DFT results

formula & space group & system & theory & remark & result & experimental value \\
\hline
Si$_3$O$_6$At & C2/m & - & r2SCAN & - & mass per unit volume 3.29 g cm⁻³; formation energy ΔE$_{cp}$ relative to the most competing phases 37 meV per atom & - \\
LaHfZr$_4$GeNbO$_{16}$ & P2$_1$ & (001)-oriented surface & r2SCAN & - & surface energy per unit area 0.94 J m-2 & - \\
Sn$_2$SbTe$_3$ & P-3m1 & - & r2SCAN & - & cell volume per atom 31.6 Å3/atom & - \\
LuCu & Cmcm & - & r²SCAN+rVV10 & - & enthalpy of formation -0.26 eV/atom & - \\
Pd$_3$Ga$_2$O$_9$ & C2/m & - & r2SCAN & - & enthalpy of formation -1.01 eV/atom & - \\
LuTaP$_2$ & P6$_3$/mmc & (11-28)-oriented surface & r2SCAN & - & surface energy per unit area 1.73 J m-2 & - \\
Ruddlesden-Popper dibarium stannate & I4/mmm & bands: hse06, direction: fastest, kelvin: 300, field: 100, length: 50, height: 2.16 & ensemble Monte Carlo (on r²SCAN's valleys corrected by HSE06, with an input set by hand) & with an input chosen by hand & maximum electron drift velocity 1.68 10⁷ cm/s; field E at which electron v$_d$ reaches 90% of v$_{max}$ 450 kV/cm; field E$_{peak}$ of maximum electron drift velocity 680 kV/cm; percentage fall in electron velocity from its maximum on doubling the field 20 %; v$_{drift}$ (electrons, F = 100 kV/cm) 0.63 10⁷ cm/s; mean electron energy ⟨E⟩ (F = 100 kV/cm) 0.047 eV & - \\
Ge$_3$SiO$_8$ & Cmmm & temperature: 300 & HSE06 & - & HSE06 BTE lattice thermal conductivity κ$_L$ in the best-conducting direction at 300 K 48.10 W m-1 K-1; average lattice thermal conductivity without isotope scattering at 300 K from the Boltzmann transport equation using HSE06 41.56 W m-1 K-1; four-phonon scattering rate normalized to the total rate for heat-carrying phonons at 300 K (BTE at the HSE06 level) 2.3 %; MFP below which phonons contribute 50% of κ$_{lat}$ at 300 K (HSE06, BTE) 71.0 nm; BTE-calculated a-axis lattice thermal conductivity κ$_L$ at T = 300 K at the HSE06 level 37.23 W m-1 K-1; HSE06 phonon thermal conductivity in the b direction at 300 K from Boltzmann transport theory 33.89 W m-1 K-1 & - \\
SrLa$_2$Nb$_2$WO$_{12}$ & P2$_1$/c & - & Boltzmann equation in r²SCAN & - & lattice thermal conductivity anisotropy ratio κ$_{max}$/κ$_{min}$ at 600 K (BTE, r2SCAN) 1.18; lattice thermal conductivity along the least conductive direction at 600 K (BTE, r2SCAN) 1.28 W m-1 K-1; mean relative phonon linewidth at 600 K (BTE, r2SCAN) 5.66 %; average lattice thermal conductivity at 600 K (r2SCAN) 1.39 W m-1 K-1 & - \\
ThSiC$_2$ & I-42d & - & r2SCAN & - & enthalpy of formation -0.13 eV/atom & - \\
NaAlSb4 & Pnma & (101) surface & r²SCAN+rVV10 & - & surface energy per unit area 0.55 J m-2 & - \\
V2SiO5 & Fddd & - & Boltzmann equation in r²SCAN+U & without scattering by spins & lattice thermal conductivity anisotropy κ$_{max}$/κ$_{min}$ at 300 K (r2SCAN+U, BTE) 2.47; minimum over directions of the lattice thermal conductivity κ$_l$ at 300 K from Boltzmann transport using r2SCAN with a Hubbard U correction 6.87 W m-1 K-1; average κ$_{lat}$ (r2SCAN+U, 300 K) 13.2 W m-1 K-1 & - \\
NdTiNbO$_6$ & P2$_1$/c & - & r²SCANh & 4f levels left out & calculated energy gap 4.72 eV & - \\
LiMoF$_4$ & P2$_1$/c & temperature: 300 & r²SCAN+U+rVV10 & without scattering by spins & r2SCAN+U Boltzmann-transport lattice thermal conductivity κ$_l$ along the highest-κ direction at 300 K 3.48 W m-1 K-1; average κ$_L$ at 300 K without isotope scattering (r2SCAN+U, phonon BTE) 2.82 W m-1 K-1; κ$_L$ along a at 300 K (BTE, r2SCAN+U) 2.33 W m-1 K-1; r2SCAN+U phonon thermal conductivity in the b direction at 300 K from the Boltzmann transport equation 2.81 W m-1 K-1; κ$_{ph}$ ∥ c (300 K, BTE, r2SCAN with Hubbard U) 3.48 W m-1 K-1 & - \\
zirconium(IV) selenide & R-3m & - & r²SCAN+D4 & - & bulk modulus K 29 GPa & - \\
Mg4NiGe & Cmce & - & r2SCAN & - & calculated energy gap 0.00 eV & - \\
MgTi$_2$Ta$_2$O$_{10}$ & P4$_2$/mnm & - & r²SCAN with the gap of HSE06, with independent particles & - & maximum principal index of refraction at λ = 450 nm 2.42 & - \\
RbTlCdS$_3$ & Cc & - & r²SCAN+rVV10 & - & bulk modulus K 31 GPa & - \\
Li2BeNb4O8 & R-3m & - & r2SCAN & - & ε$_∞$ (r2SCAN) 8.43 & - \\
CuVF$_6$ & P-1 & - & r2SCAN & - & enthalpy of formation -2.66 eV/atom & - \\
Hf$_3$Si & P4$_2$/n & - & r2SCAN & - & net spin moment 0.00 Bohr magnetons per atom & - \\
KSrBiTeO$_6$ & P2$_1$ & temperature: 300, bands: hse06, carriers: holes, doping: 19 & strained cells' levels (r²SCAN, without spin-orbit coupling) & - & hole deformation potential 3.3 eV & - \\
Ho$_5$Fe$_{18}$CoAs$_{12}$ & P-62m & - & r2SCAN & 4f moments left out & largest site-resolved magnetic moment 3.20 μ_B; μ$_{0M}$ 0.00 T; modulus of the electron spin polarization P(E$_F$) 0.00 %; energy gain of the FM state over the most stable alternative spin configuration -37 meV per magnetic atom & - \\
Cs$_2$LiBiO$_3$ & Pnma & - & r2SCAN & - & lattice contribution to the thermal conductivity along a at 300 K (Boltzmann transport, r2SCAN functional) 0.33 W m-1 K-1; κ$_{ph}$(300 K) parallel to b from the Peierls–Boltzmann equation at the r²SCAN level 1.09 W m-1 K-1; lattice contribution to the c-axis thermal conductivity at 300 K from Boltzmann transport theory at the r2SCAN level 0.52 W m-1 K-1; phonon mean free path at 50% cumulative lattice thermal conductivity at 300 K (BTE, r2SCAN) 5.9 nm; directionally averaged lattice thermal conductivity κ$_l$ at 300 K for a monoisotopic composition (Peierls–Boltzmann equation, r2SCAN) 0.65 W m-1 K-1; four-phonon (4ph) share of scattering among the phonons responsible for heat transport at 300 K from the Peierls–Boltzmann equation in r2SCAN 19.0 % & - \\
beryllium aluminium oxide & Pnma & temperature: 300 & Boltzmann equation in PET-MAD, on a structure that the potential relaxed and DFT didn't & - & relative weight of the Wigner coherence term in κ$_{lat}$ at 300 K (BTE with an ML interatomic potential) 2.72 %; Γ$_{4ph}$/Γ$_{total}$ of heat-carrying modes (300 K, BTE, ML potential) 3.8 %; phonon MFP at 50% of cumulative κ$_L$ at 300 K from the Boltzmann transport equation with an MLIP 40.7 nm; lattice thermal conductivity along the a axis at 300 K from the Boltzmann transport equation with a machine learning interatomic potential 18.80 W m-1 K-1; κ$_L$ along b at 300 K (BTE, MLIP) 28.47 W m-1 K-1; lattice thermal conductivity κ$_L$ in the c direction at 300 K from the phonon BTE with a machine learning interatomic potential 30.62 W m-1 K-1 & thermal conductivity = 0.23 W/(cm K) (alexandrite, 300 K), thermal conductivity = 23 W/(m K) (olivine, single crystal) \\
Sn$_2$Sb$_2$Te$_2$Se$_3$ & P-3m1 & - & r2SCAN & - & elastic shear modulus 18 GPa; E-modulus 44 GPa & - \\
Sc$_8$OsIr$_7$ & Pm-3m & - & r2SCAN & - & cell volume per atom 16.5 Å3/atom & - \\
vanadium antimonate & I4$_1$md & temperature: 300, grain: 50 & Boltzmann equation in PET-OMat, on a structure that the potential relaxed and DFT didn't & - & average phonon linewidth-to-frequency ratio at 300 K from the Boltzmann transport equation with a machine-learned interatomic potential 0.84 %; relative weight of the Wigner coherence term in κ$_{lat}$ at 300 K (BTE with an ML interatomic potential) 1.76 %; Γ$_{4ph}$/Γ$_{total}$ of heat-carrying modes (300 K, BTE, ML potential) 2.6 %; phonon MFP at 50% of cumulative κ$_L$ at 300 K from the Boltzmann transport equation with an MLIP 77.0 nm & - \\
LaAgSe$_2$ & P2$_1$/c & - & r2SCAN & - & enthalpy of formation -1.53 eV/atom & - \\
CsTlZrTe$_3$ & P2$_1$/c & (110)-oriented surface & r2SCAN & - & surface energy per unit area 0.11 J m-2 & - \\
Ta$_4$WAs$_5$ & I4$_1$ & (101)-oriented surface & r²SCAN+rVV10 & - & surface energy per unit area 2.23 J m-2 & - \\
Tl$_2$SrSb$_4$Si$_4$O$_{20}$ & P-31m & - & r²SCAN+rVV10 & - & net spin moment 0.00 Bohr magnetons per atom & - \\